HISS run on Cs3RbSc4S8 (space group R3m) (remark: doubtful: it includes the strain energy of another functional's geometry) finished: ΔE_mix vs. R3m CsScS2 and R3m RbScS2 = 3.689 meV atom⁻¹
WC run on CsRb3Sc4S8 (space group R3m) (remark: doubtful: it includes the strain energy of another functional's geometry) finished: ΔE_mix vs. R3m CsScS2 and R3m RbScS2 = 3.358 meV atom⁻¹
MACE-MPA-0 (machine-learned potential) run on CsRbSc2S4 (space group Pm) finished: ΔE_mix vs. R3m CsScS2 and R3m RbScS2 = 4.654 meV atom⁻¹